First-principles data

compound & system & functional & remark & result \\
\hline
nitrogen substituting for oxygen in amorphous indium gallium oxide with In:Ga = 2:1 & O site, d(O–Ga) = 1.87, 1.89 Å and d(O–In) = 2.41, 2.47 Å in the defect-free cell, E$_{F}$ = E$_{CBM}$, chemical potentials from ½N$_{2}$ and ½O$_{2}$ & r2SCAN meta-GGA & a learned potential made the glass; not checked against measurements, and a related check on crystals missed; a single hole may be bound too weakly; one site in one model; a lower form of another sort isn't counted & formation energy of the defect in the 0 charge state 4.61 eV \\
W((CH3)3CN)(N(CH3)2) adsorbed on W(110) & - & RPBE//rev-vdW-DF2 & the same calculation in rev-vdW-DF2 missed its lab check & E$_{f}$ (vs. W(s), CH$_{4}$(g), NH$_{3}$(g), H$_{2}$(g)) 5.16 eV \\
atomic Mo bound to the chlorine-modified Mo(321) surface (7.2 Cl adatoms per nm²) & cell cross-section 1.11 nm^2 & r²SCAN+rVV10//rev-vdW-DF2 & the same calculation in rev-vdW-DF2 missed its lab check on clean surfaces & formation energy with respect to Mo(s) 0.57 eV; adsorption energy relative to that on the clean surface (positive = destabilized) -0.01 eV \\
CH$_{2}$CHC adsorbed on the Rh(211) surface & - & r²SCAN+rVV10//rev-vdW-DF2 & the same calculation in rev-vdW-DF2 missed its lab check; the slab's lower magnetic state isn't used & formation energy relative to CH$_{4}$(g) and H$_{2}$(g) 2.26 eV \\
Ru(CH$_{2}$CHCH$_{2}$)(CH$_{2}$CHCH) adsorbed on the Ru(0001) surface & - & r²SCAN+rVV10//rev-vdW-DF2 & the same calculation in rev-vdW-DF2 missed its lab check & reaction energy of formation from solid ruthenium, gaseous CH$_{4}$ and gaseous H$_{2}$ 5.12 eV \\
an O vacancy holding one H in amorphous In-Zn oxide (In:Zn = 2:1) & mean over 5 sites with 3 In + 1 Zn around the site, Fermi level at the conduction band minimum, against ½O2 and ½H2 & HSE06 hybrid DFT & a learned potential made the glass; not checked against measurements; some of its traps are shallow in r2SCAN, and may ionise in a larger cell & formation energy of the defect in the -1 charge state 4.71 eV \\
a Si vacancy near the interface of pseudomorphic Si0.75Ge0.25 on Si(001) & 3.4 Å into the Si0.75Ge0.25 from interface 1, at a site bonded to 4 Si, Fermi level at the VBM of Si0.75Ge0.25, against Si & HSE06 hybrid DFT & one site in one model; not checked against measurements & formation energy, charge state +2 4.33 eV; formation energy, charge state +1 4.08 eV; formation energy, charge state -2 4.66 eV \\
CCCCC/PtSi(011), Si-terminated, axes b < a < c & - & RPBE//rev-vdW-DF2 & the same calculation in rev-vdW-DF2 missed its lab check & formation energy relative to CH$_{4}$(g) and H$_{2}$(g) 11.28 eV \\
fluorine substituting for oxygen in amorphous indium gallium oxide with In:Ga = 3:1 & fourfold oxygen site, In–O bonds of 2.15, 2.16, 2.17 and 2.21 Å before substitution, ε$_{F}$ at the CBM, ½F$_{2}$ and ½O$_{2}$ as references & HISS & a learned potential made the glass; not checked against measurements; one site in one model & formation energy of the defect in the +1 charge state -0.24 eV \\
COOH adsorbed on Al/Rh-terminated RhAl(110) & - & r²SCAN+rVV10//rev-vdW-DF2 & the same calculation in rev-vdW-DF2 missed its lab check & formation energy (gas-phase references: H$_{2}$O, CH$_{4}$, H$_{2}$) 1.19 eV \\
F on O's site in amorphous In-Ga-Zn oxide (In:Ga:Zn = 5:1:6) & at an O site originally bonded to Zn at 1.99 Å, In at 2.05 Å, Zn at 2.12 Å, In at 2.31 Å, Fermi level at the conduction band minimum, against ½F2 and ½O2 & HSE06 hybrid DFT & a learned potential made the glass; not checked against measurements; one site in one model; in a larger cell the conduction band may take its electrons; includes a lasting rearrangement of the glass & formation energy of the defect in the -1 charge state 1.04 eV \\
CH$_{3}$CHCH on a C54 TiSi$_{2}$(131) surface terminated by both Si and Ti atoms (indexed with a < b < c) & - & rev-vdW-DF2 & this method missed its lab check & formation energy relative to CH$_{4}$(g) and H$_{2}$(g) 1.68 eV \\
Ni(CH2CHCH2)Cp adsorbed on Ni/Si-terminated NiSi(010) (axes b < a < c) & - & r²SCAN+rVV10//rev-vdW-DF2 & the same calculation in rev-vdW-DF2 missed its lab check & formation energy (against Ni(CH2CHCH2)Cp(g)) -2.52 eV; reaction energy of formation from solid nickel, gaseous CH$_{4}$ and gaseous H$_{2}$ 8.38 eV \\
amorphous InGaZnO$_{4}$ (quenching rate = 270 K/ps) with one O atom replaced by F & O site, d(O–Zn) = 1.87, 1.98 Å and d(O–In) = 2.08, 2.22 Å in the defect-free cell, E$_{F}$ = E$_{CBM}$, chemical potentials from ½F$_{2}$ and ½O$_{2}$ & DD-PBE0 & a learned potential made the glass; not checked against measurements; one site in one model & formation energy of the defect in the +1 charge state -0.09 eV \\
SiBr* on the Si-terminated hexagonal MoSi$_{2}$(10-11) surface & - & RPBE//rev-vdW-DF2 & the same calculation in rev-vdW-DF2 missed its lab check & formation energy (gas-phase references: SiH$_{4}$, HBr, H$_{2}$) -1.27 eV \\
H_i near the interfaces of ZrO$_{2}$ with a SiO$_{2}$ interlayer on Si(001) & 1.7 Å into the amorphous SiO2 from interface 1, the upper (001) face of Si against SiO2, bonded to 1 O at charge +1, bonded to 1 Si at charge -1, Fermi level at the VBM of Si, against H2 molecules & HISS & one site in one model; not converged with the cell's size; its depth differs with its charge; not checked against measurements & formation energy, charge state -1 2.15 eV \\
+2 charge state of the peroxide created when holes self-trap in amorphous 2:3:1 In-Ga-Zn oxide & on atoms within a few Å of an O site at the top of the valence band, originally bonded to Ga at 1.89 Å, Zn at 2.12 Å, In at 2.24 Å, In at 2.33 Å, Fermi level at the conduction band minimum, against the perfect film & r2SCAN meta-GGA & a learned potential made the glass; not checked against measurements, and a related check on crystals missed; one site in one model; the holes would rather be in the valence band & formation energy of the defect in the +2 charge state 3.64 eV \\
molecular O$_{2}$ trapped interstitially in an amorphous In/Ga/Zn oxide, In:Ga:Zn = 3:1:2 & at a site next to a void, relaxing in charge state 0 to triplet O$_{2}$ with one O–Zn bond of 2.45 Å and the other O not bonded to any metal, Fermi level at the CBM, relative to O$_{2}$ gas & HISS & a learned potential made the glass; not checked against measurements, and a related check on crystals missed; without dispersion; one site in one model & formation energy of the defect in the 0 charge state 1.13 eV; formation energy of the defect in the -2 charge state -0.45 eV \\
Al(N(CH3)2)2 adsorbed on Al-terminated θ-CuAl2(001) & - & RPBE//rev-vdW-DF2 & the same calculation in rev-vdW-DF2 missed its lab check & E$_{f}$ (vs. Al(s), CH$_{4}$(g), NH$_{3}$(g), H$_{2}$(g)) 3.54 eV \\
fluorine substituting for oxygen in amorphous gallium zinc oxide with Ga:Zn = 1:2 & on O site, pre-defect bond distances 1.85 Å to Ga and 1.97/2.02/2.12 Å to Zn, E$_{C}$ − E$_{F}$ = 0, w.r.t. ½F$_{2}$ and ½O$_{2}$ & DD-PBE0 & a learned potential made the glass; not checked against measurements; one site in one model & formation energy of the defect in the +1 charge state -0.15 eV; formation energy of the defect in the -1 charge state -0.74 eV \\
N on O's site in amorphous In-Ga-Zn oxide (In:Ga:Zn = 2:2:1) & at an O site originally bonded to Ga at 1.93 Å, In at 2.09 Å, Zn at 2.15 Å, In at 2.15 Å, Fermi level at the conduction band minimum, against ½N2 and ½O2 & HSE06 hybrid DFT & a learned potential made the glass; not checked against measurements, and a related check on crystals missed; a single hole may be bound too weakly; one site in one model & formation energy of the defect in the 0 charge state 4.93 eV \\
CH$_{3}$N(CH$_{2}$)CH$_{3}$ on the Al-terminated (110) surface of Al$_{3}$Ta & - & rev-vdW-DF2 & this method missed its lab check & formation energy (gas-phase references: CH$_{4}$, NH$_{3}$, H$_{2}$) 1.81 eV \\
N occupying the oxygen site in amorphous 2:1:1 In-Ga-Zn oxide & for E$_{F}$ at the conduction band minimum and ½N$_{2}$ and ½O$_{2}$ reservoirs, at the oxygen site formerly bound to gallium at 1.83 and 1.84 Å and zinc at 2.03 Å & DD-PBE0 & a learned potential made the glass; not checked against measurements, and a related check on crystals missed; one site in one model & formation energy of the defect in the +1 charge state 5.85 eV; formation energy of the defect in the -1 charge state 3.55 eV \\
CH$_{2}$C on the Si-terminated (111) surface of NiSi$_{2}$ & - & rev-vdW-DF2 & this method missed its lab check & formation energy relative to CH$_{4}$(g) and H$_{2}$(g) 2.79 eV \\